With PET-OMat-S (machine-learned potential), we obtain for Ru2Ta2W [No. 107] (remark: doubtful: the cell is unstable against strain in DFT) a GH of 56.29 GPa, a Hill-averaged Young's modulus of 156.5 GPa, an elastic stiffness constant C11 of 280.6 GPa, an elastic stiffness constant C12 of 242.2 GPa, an elastic stiffness constant C13 of 186.2 GPa and an elastic stiffness constant C33 of 347.2 GPa.
With PBEsol, we obtain for B6NbSc2 [No. 191] a formation energy from the elements of -1.0 eV/atom.
Calculations on BeCdSe2 [No. 115] (+1% biaxial strain in the (001) plane) with PBEsol+D3(BJ) yield a calculated E_gap of 1.4 eV.
With rev-vdW-DF2, we obtain for Ag3Zn [No. 221] (remark: without LO-TO splitting) an ω_max(Γ) of 168 1/cm.
Calculations on ScSnZn2 [No. 123] with LDA (remark: without LO-TO splitting) yield an ω_max(Γ) of 267 1/cm.
Calculations on Al2AsB2P3 [No. 156] with PBEsol (remark: without LO-TO splitting) yield an ω_max(Γ) of 711 1/cm.
Calculations on SrCaZn2Si2 [P-3m1] with r2SCAN (remark: doubtful) yield a ρ(300 K) of 98 μΩ cm.
With GAM, we obtain for Au2SrZn2Zr [No. 164] an average volume per atom of 23 Å^3/atom.
With LDA, we obtain for InAl7N5As3 [Pm] an average volume per atom of 15 Å^3/atom.
With r2SCAN, we obtain for titanium(II) sulfide [No. 194] a unit-cell parameter a of 3.268 Å, a length of lattice vector c of 6.415 Å, a density ρ of 4.475 g/cc and an average nearest-neighbor distance of 2.476 Å. Experiment gives it a = 3.3 Å (hP4) and a density of 4.46 g/cm³ (hexagonal, theoretical density).
With r2SCAN, we obtain for CdCrF6 [R-3] (on the lattice of ZnCrF6) a magnetization M of 0.2 μ_B/atom.
With r2SCAN+D3(BJ), we obtain for BaSc2HfO6 [R3] (remark: doubtful) a harmonic mean of the directional hole effective masses of 3.167 m₀.